Calculated properties

formula  symmetry  functional  result
TaCr3Pt12  P4/mmm  r²SCAN  resistivity times mean free path along worst axis 17.8 ×10⁻¹⁶ Ω m²; spin polarisation of current 10 %
RbTl2Rh3F12  R-3m  r²SCAN  nearest neighbours (Rh–F) 1.97 Å; nearest neighbours (Tl–F) 2.52 Å; nearest neighbours (Rb–F) 2.79 Å
Nb6C5O  C2/m  r²SCAN  reflectance (450 nm) 45 %; reflectance (550 nm) 59 %; reflectance (633 nm) 64 %; reflectance (650 nm) 64 %
EuCuIn4  Cmcm  r²SCAN  bulk modulus 55 GPa
Y3Rh8Sn  R3m  r²SCAN  interband ε2 (3 eV) 16; interband ε2 (5 eV) 8.8
Y5Pa2O12  C2/m  r²SCAN  volume 14.9 Å³ per atom
Li4AsF  Cmc21  r2SCAN shifted to the HSE06 gap  onset of direct absorption at 1 per μm 3.36 eV; calculated onset above band gap 0.77 eV; onset of direct absorption at 10 per μm 3.63 eV; direct absorption at 589 nm 0.00 per μm; efficiency of an ideal solar cell 0.5 μm thick by direct absorption 2.3 %
Ra3Mn2RuO9  R3m  r2SCAN+U  mean electron effective mass 41.00 electron masses